{"compound": "ScInGa₂Se₆", "space_group": "Imm2", "method": "r²SCAN", "density [g/cm³]": 5.097, "mean distance to the nearest neighbour [Å]": 2.540, "lattice constant a [Å]": 4.033, "lattice constant b [Å]": 35.17, "lattice constant c [Å]": 7.102, "mean distance from the Se site to its first shell of neighbours [Å]": 2.700}
{"compound": "CsInZnSe₂", "space_group": "Cmme", "method": "GGA-PBEsol", "volume [Å³/atom]": 33}
{"compound": "Ge₆Si₅C₃", "space_group": "Cm", "system": "-2% [001] uniaxial strain", "method": "r²SCAN", "lattice constant a [Å]": 25.82, "lattice constant b [Å]": 3.605, "lattice constant c [Å]": 5.052, "density [g/cm³]": 4.404, "mean distance to the nearest neighbour [Å]": 2.065, "shortest distance from Si to its first shell of neighbours [Å]": 1.907}
{"compound": "Ti2Fe2Rh2ZnAl", "space_group": "P-4m2", "method": "PET-OMat-S (machine-learned potential)", "bulk modulus [GPa]": 178}
{"compound": "RbKSrCr₂O₈", "space_group": "R3m", "system": "(0001) plane strained biaxially by +4.5%", "method": "GGA-PBEsol", "mean electron effective mass [m_e]": 2.84}
{"compound": "Sc₃Sb₂Bi", "space_group": "P6₃/mmc", "method": "MACE-MPA-0 (machine-learned potential)", "formation energy [eV/atom]": -0.9}
{"compound": "La2Pd2Sn", "space_group": "P4/mbm", "method": "HSE06", "density of states within about 0.2 eV of the Fermi level [states/eV per atom]": 0.442}
{"compound": "ordered TlAlSe₁.₅Te₀.₅", "space_group": "Pm", "method": "HSE06+D3(BJ)", "calculated smallest direct gap [eV]": 1.244}
{"compound": "MgZnCo4S8", "space_group": "F-43m", "method": "TASK", "calculated band gap [eV]": 1.1}
{"compound": "Mg3RuPd2Ge3", "space_group": "P-62m", "method": "SCAN", "remark": "doubtful: it includes the strain energy of another functional's geometry", "formation energy [eV/atom]": -0.6}
{"compound": "Fe₄CoNi₂", "space_group": "Fmm2", "system": "(001) plane strained biaxially by +3%", "method": "HSE06", "density of states within about 0.2 eV of the Fermi level [states/eV per atom]": 0.398, "spin polarisation near the Fermi level [%]": -41.54, "largest spin moment on one atom [μB]": 3.096}
{"compound": "CdCu₄S₅", "space_group": "I4̄", "method": "GGA-PBEsol", "volume [Å³/atom]": 18}